Q: What does r²SCAN+rVV10 give for Cs2CaSnPo4 (I-42m)?
A: The formation enthalpy is -0.93 eV per atom.

Task: estimate the r²SCAN result for NaSb3O8 (P-62m).
Answer: cell volume per atom 11.2 Å³/atom

Task: estimate the r²SCAN result for GdZn₃P₃ (P6₃/mmc, No. 194).
Answer: cell volume per atom 19.5 Å³/atom

Q: What does r²SCAN give for MgV₂Rh₅Pd₄ (Pmm2, No. 25)?
A: The rigidity modulus is 104 GPa and the E is 268 GPa.

Q: What does HSE give for Zn2In2Te5 (C2)?
A: The computed Eg^dir is 1.70 eV.

Task: estimate the r²SCAN result for Li₂YScO₄ (I4̄m2, No. 119).
Answer: ρ_calc 3.84 g/cc, E_compound − E_competing phases 41 meV per atom and E_coh per atom 6.00 eV per atom

Task: estimate the r²SCAN result for HfAuAl (F4̄3m, No. 216).
Answer: ρ_calc 10.95 g/cc, E_compound − E_competing phases 20 meV per atom and E_coh per atom 5.06 eV per atom

Q: What does DD-r²SCANH with spin-orbit coupling give for ZnHfN2 (P3m1)?
A: The computed bandgap is 3.49 eV.